| Crystal | System | Method | Remark | Result |
|---|---|---|---|---|
| boron at the coincidence-lattice interface between the (110) face of Mo and the (001) face of TiN | one solute per 0.84 nm² of interface, lattice-matched at 12:10 surface cells with a 26.2° twist, mismatch strain of -1.9% and -4.1% taken up by TiN | DFT (r2SCAN) | not checked against measurements; an idealized interface, with no sites tried inside the TiN; the fracture surfaces are metastable | fracture-surface segregation energy of an interstitial solute relative to bulk Mo, solute on the TiN side (negative if bound) 0.04 eV |
| Mo(110)/double-layer graphene coincidence interface containing C | interfacial area of 1.12 nm² per solute, 16:22 surface-cell matching, rotated 6.2°, strains of -0.1% and -2.6% applied to the graphene | r2SCAN+rVV10 | not checked against measurements; an idealized interface, with no sites tried inside the graphene; may not be fully relaxed | free-surface segregation energy from an interstitial site in bulk Mo (negative if bound) (solute on the graphene fracture surface) 4.66 eV |